Computed values

Task: estimate the vdW-DF3-opt1 result for a (100) slab of Cs₃AuGe₄ (#59) (10.7 Å slab) (remark: doubtful: it includes the strain energy of another functional's geometry).
Answer: surface formation energy 0.36 J/m2

Task: estimate the hybrid DFT (HSE06) result for a (010) slab of Sc₃Mn₂PdGe₃ (#38) (11.3 Å slab) (remark: not the ground state; doubtful: it includes the strain energy of another functional's geometry).
Answer: surface formation energy 1.67 J/m2

Task: estimate the HISS result for a (10-10) slab of HfNiAuAl (#164) (7.3 Å slab) (remark: doubtful: it includes the strain energy of another functional's geometry).
Answer: surface formation energy 2.32 J/m2

Task: estimate the r²SCAN+SOC result for the (10-10) surface of Pd3AgCu2 (P-3m1) (4.7 Å film) (remark: doubtful: it includes the strain energy of another functional's geometry).
Answer: surface formation energy 1.66 J/m2

Q: What does DFT (r2SCAN) give for the (100) surface of MgHg2S3 (Cmc21) (6.1 Å film)?
A: The surface formation energy is 0.25 J/m2.

Task: estimate the PET-OMat-S (machine-learned potential) result for the (101) surface of Ag2In (I41/amd) (8.2 Å film).
Answer: surface formation energy 0.68 J/m2

Q: What does DFT-PBEsol give for a (0001) slab of UPt₃ (#194) (7.4 Å slab)?
A: The surface formation energy is 1.51 J/m2.

Q: What does DFT (r2SCAN) give for a (100) slab of MgIrGe (#129) (10.2 Å slab)?
A: The surface formation energy is 1.34 J/m2.

Task: estimate the DFT (r2SCAN) result for a (110) slab of Fe₃Pt₂Ni (#123) (11.2 Å slab).
Answer: surface formation energy 2.24 J/m2

Task: estimate the vdW-DF3-opt2 result for a (100) slab of Sc₂AgGa₂ (#127) (6.7 Å slab) (remark: doubtful: it includes the strain energy of another functional's geometry).
Answer: surface formation energy 1.64 J/m2

Task: estimate the DFT-PBEsol result for a (100) slab of Au₆Cu₃Ga₂ (#2) (9.1 Å slab).
Answer: surface formation energy 1.16 J/m2

Task: estimate the r²SCAN+rVV10 result for a (11-20) slab of CoOsF₆ (#148) (13.0 Å slab) (remark: doubtful: the reference from which the result counts may be unsound).
Answer: surface formation energy 0.92 J/m2

Q: What does DFT (r2SCAN) give for a (100) slab of V₄Pd (#69) (9.2 Å slab)?
A: The surface formation energy is 2.53 J/m2.

Q: What does DFT-PBEsol give for a (10-10) slab of Hf₂NbC₃ (#164) (11.1 Å slab)?
A: The surface formation energy is 3.84 J/m2.

Task: estimate the hybrid DFT (HSE06) result for a (110) slab of Ge₂C (#141) (3.7 Å slab) (remark: doubtful: it includes the strain energy of another functional's geometry).
Answer: surface formation energy 1.64 J/m2

Task: estimate the DFT (r2SCAN) result for a (010) slab of Pb₃Sn₂Se₅ (#71) (9.1 Å slab).
Answer: surface formation energy 0.26 J/m2